[r²SCAN] KOs2Si2 (space group #139): density = 8.49 g/cm³, energy above competing phases = 222 meV/atom, cohesive energy = 5.36 eV/atom, states at Fermi level = 0.49 per eV per atom